Calculated properties

When Mn$_4$Pt$_2$CuAg in C222, #21 is calculated with optB86b-vdW (remark: not the ground state), the net moment is 2.00 μB/atom.
When the (001) facet of MnAu$_2$Sn$_6$ in Immm, #71 (21.4-Å-thick slab) is calculated with DFT-r2SCAN, the net moment is 0.32 μB/atom.
When CoNi$_5$ in P4/mmm, #123 is calculated with MS-B86bl, the net moment is 0.88 μB/atom.
When BaSrLa$_2$V$_2$O$_8$ in Amm2, #38 is calculated with WC, the net moment is 0.28 μB/atom.